Calculated properties

Task: estimate the r²SCAN ΔSCF on r²SCAN+rVV10 geometries result for an N atom (in C12H31N4W; bonded to H, 2 C and W; donating an H bond to O) of reacted W(NtBu)2(NMe2)2 (turned into C12H31N4W (with H from the slab, on O)) on α-SiO<sub>2</sub>(0001) (quartz) with 9.7 geminal Si–OH groups per nm² (areal coverage of 0.70 per square nanometer) (remark: not checked against measurements; other products may be lower).
Answer: core-level N 1s binding-energy shift (relative to N bonded to 2 C and W in gaseous W(NtBu)2(NMe2)2) 1.86 eV, initial-state part of the N 1s shift (relative to N bonded to 2 C and W in gaseous W(NtBu)2(NMe2)2) 1.88 eV and final-state (screening) part of the N 1s shift (relative to N bonded to 2 C and W in gaseous W(NtBu)2(NMe2)2) -0.02 eV

Task: estimate the r²SCAN ΔSCF result for interstitial N in β-Si3N4 (P63/m) (charge -1, on the N site with 3 Si at 1.73 to 1.74 Å, atom: N with 1 N at 1.54 Å and 3 Si at 1.70 to 2.15 Å, part of the defect) (remark: such values missed their lab check).
Answer: N 1s binding energy minus its site-averaged value in the defect-free lattice -0.82 eV, N 1s BE shift due to initial-state effects, relative to the pristine bulk value averaged over N sites -0.63 eV and screening contribution to the N 1s binding-energy shift vs. the nitrogen site average in the pristine crystal -0.19 eV